DFT results

low-density a-InGaZnO4 (ρ = 5.53 g/cm³), Zn atom (bonded to 4 O at 1.91 to 2.03 Å) (the lower in coupling of 2 such), undefected host, quenched structure no. 1; r²SCAN (remark: such values missed their lab check; a learned potential made the glass); ⁶⁷Zn quadrupole coupling constant (C_Q): -21.8 MHz; quadrupole asymmetry parameter η: 0.43